Computed values

| Crystal | Case | Theory | Remark | Result |
|---|---|---|---|---|
| gallium-doped diamond (Fd-3m, 1.56% of C sites substituted, 2.8×10²¹ cm⁻³) | periodic dopants in the neutral charge state, lattice vectors of the r2SCAN-relaxed undoped host, spin-orbit effects omitted | r2SCAN meta-GGA | not checked against measurements; its carriers are neither clearly free nor bound | ΔE_CBM (doped minus undoped, host cores aligned) 0.083 eV; conduction-band-edge spectral weight after doping 93 %; proportion of the CBM wavefunction residing on Ga 2.7 % |
| R3m InGaZnO₄ with 11.1% of the Zn atoms replaced by P (1.4×10²¹ cm⁻³) | periodically doped crystal, Ga and Zn segregated by layer, neutral dopants in a Cs configuration, cell held at the pristine r2SCAN size and shape, no spin-orbit interaction | TASK on r²SCAN geometries | not checked against measurements; the host is distorted throughout the cell; another form is close in energy, and other methods may prefer it | ΔE_CBM (doped minus undoped, host cores aligned) 0.155 eV; conduction-band-edge spectral weight after doping 76 %; proportion of the CBM wavefunction residing on P 6.5 % |
| substitutionally doped 2H-MoTe₂ (P63/mmc, As on Te, site fraction 6.25%, N_As = 1.6×10²¹ cm⁻³) | periodically doped bulk layered solid, neutral dopants, cell held at the pristine r2SCAN+rVV10 size and shape, no spin-orbit interaction | LAK on r²SCAN+rVV10 geometries | not checked against measurements; its carriers are neither clearly free nor bound | ΔE_CBM (doped minus undoped, host cores aligned) 0.076 eV; conduction-band-edge spectral weight after doping 93 %; proportion of the CBM wavefunction residing on As 0.5 % |
| 4H-SiC (space group P6₃mc) in which Zn replaces 2.78% of the Si atoms (1.3×10²¹ cm⁻³) | dopants: neutral and periodic, site: hexagonal, neighbors: 4 C, lattice: undoped r2SCAN, site symmetry: 3m, SOC: off | HSE06 on r²SCAN geometries | not checked against measurements; another form is close in energy, and other methods may prefer it | ΔE_CBM (doped minus undoped, host cores aligned) 0.125 eV; conduction-band-edge spectral weight after doping 97 %; proportion of the CBM wavefunction residing on Zn 0.9 %; CB edge exchange splitting (minority spin minus majority spin) 0.023 eV |